Simulation summary

* Re2MoO9 in Cmmm: DFT (PBEsol) (remark: doubtful) D(E) averaged from about 0.4 eV below to about 0.4 eV above E_F 0.286 states/eV per atom